{"compound": "C on Si's site near the interface of SiO2 on the polar faces of 4H-SiC", "system": "0.9 Å into the amorphous SiO2 from interface 2, the C face, (000-1), of 4H-SiC against SiO2, at a site bonded to 1 C + 3 O", "method": "hybrid DFT (HSE06)", "remark": "one site in one model; shallow levels aren't counted", "stable charge across the gap of 4H-SiC [e]": 0.00}